Computed values

[HISS] monoclinic zirconia (P2₁/c), oxygen-site carbon, on the O site with 4 Zr neighbours at a mean 2.21 Å, net spin 0 μB at charge 0 and 1 μB at charge -1, in a metastable form at charge 0 (remark: one charge is never the lowest (negative U); a lower electronic state was found; such values missed their lab check): E_opt (vertical), electron photoionization to the conduction band from charge -1 = 4.84 eV
[HSE06] monoclinic hafnium oxide (P2₁/c), hafnium-site strontium paired with a vacancy on the oxygen sublattice, on the O site with 3 Hf neighbours at a mean 2.08 Å, net spin 0 μB at charge 0 and 1 μB at charge -1 (remark: such energies were too low in their lab check): E_opt (vertical), electron photoionization to the conduction band from charge -1 = 2.67 eV
[HSE06] bixbyite indium oxide, nitrogen in an interstitial position, net spin 1 μB at charge +4 and 0 μB at charge +3, in a metastable form at charge +3 (remark: the same atoms are lower as another defect; the host also self-traps holes; such energies were too low in their lab check): vertical valence-band-to-defect transition energy, initial charge +4 = 2.18 eV